DFT results

Li7O2F3 (P3m1)
functional: r2SCAN
total magnetic moment per atom: 0.0 Bohr magnetons per atom

PdRhTe2Br2 (C2/m)
functional: r2SCAN+rVV10
total magnetic moment per atom: 0.0 Bohr magnetons per atom

Au4Sn5 (P63/mmc)
functional: r2SCAN
total magnetic moment per atom: 0.0 Bohr magnetons per atom

CsRbPtAs2 (Cmcm)
functional: r2SCAN
total magnetic moment per atom: 0.0 Bohr magnetons per atom

spinel manganese(IV) oxide
functional: PBE+U
total magnetic moment per atom: 1.0 Bohr magnetons per atom

HfZr4Sb4 (Cmcm)
functional: r2SCAN+rVV10
total magnetic moment per atom: 0.0 Bohr magnetons per atom

Tl2CdHfO4 (P2/m)
functional: HSE06+D3
total magnetic moment per atom: 0.0 Bohr magnetons per atom

SrCa3S4 (Pm-3m)
functional: HSEsol
total magnetic moment per atom: 0.0 Bohr magnetons per atom

Ca7Si2Sb2 (R-3m)
functional: r2SCAN
total magnetic moment per atom: 0.0 Bohr magnetons per atom

Cs4CoO2I (Cmmm)
functional: r2SCAN
total magnetic moment per atom: 0.0 Bohr magnetons per atom

Al2CrO4 (I41/amd)
functional: r2SCAN+U
total magnetic moment per atom: 0.0 Bohr magnetons per atom

FeRhSb (F-43m)
functional: r2SCAN
total magnetic moment per atom: 1.3 Bohr magnetons per atom

Rh3H8 (Pm-3m)
functional: r2SCAN
total magnetic moment per atom: 0.0 Bohr magnetons per atom

K2Fe3CuAs4 (Ibam)
functional: r2SCAN+rVV10
total magnetic moment per atom: 0.3 Bohr magnetons per atom

NiOsO3(OH) (P21)
functional: r2SCAN+U
total magnetic moment per atom: 0.0 Bohr magnetons per atom

hocartite (Ag2FeSnS4)
functional: HSE06
total magnetic moment per atom: 0.0 Bohr magnetons per atom

MnCoIr2Si2 (P21/m)
functional: r2SCAN
total magnetic moment per atom: 0.0 Bohr magnetons per atom

RbMnI3 (Cc)
functional: r2SCAN
total magnetic moment per atom: 0.0 Bohr magnetons per atom

Mg3SnI4 (P21/m)
functional: r2SCAN+rVV10
total magnetic moment per atom: 0.0 Bohr magnetons per atom

Rb2LaSbSe4 (Cm)
functional: r2SCAN
total magnetic moment per atom: 0.0 Bohr magnetons per atom

osmium(IV) oxide (P21/c)
functional: r2SCAN
total magnetic moment per atom: 0.0 Bohr magnetons per atom

Rb3Pd2H3 (I4/mmm)
functional: r2SCAN
total magnetic moment per atom: 0.0 Bohr magnetons per atom

Nb3W2Ge3 (C2/m)
functional: r2SCAN
total magnetic moment per atom: 0.0 Bohr magnetons per atom

Ti3Ga (Pm-3n)
functional: PBE
total magnetic moment per atom: 0.0 Bohr magnetons per atom